Simulation summary

## 4H-Ag in P63/mmc, -4.5% biaxial strain in the (0001) plane
PBEsol results
electrical resistivity at 300 K: 1.6 μΩ-cm
experiment: unstrained Ag (Fm-3m): resistivity = 1.63 μΩ cm (bulk)

## Sc₂InN₃ in I4/mmm, No. 139
PBEsol results
bulk modulus B: 200 GPa